First-principles data

monoclinic NbAsP (Cm) | DFT-PBEsol | E_f: -0.68 eV/atom